amorphous InGaZnO4, O atom (bonded to 1 Ga and 3 Zn; 2.95 Å from the defect) at an O vacancy (charge 0; the missing O was bonded to 1 In, 1 Ga and 2 Zn; nearest metals Zn at 1.5 Å, Ga at 2.0 Å, Zn at 2.3 Å, In at 2.9 Å and Ga at 3.3 Å) by r2SCAN meta-GGA (remark: not checked against measurements; a learned potential made the glass; with the core hole its sign may differ) => initial-state ΔBE(O 1s) vs. the O mean in the defect-free film 1.16 eV, O 1s binding energy shift without final-state effects, relative to the same atom in the absence of the defect 0.38 eV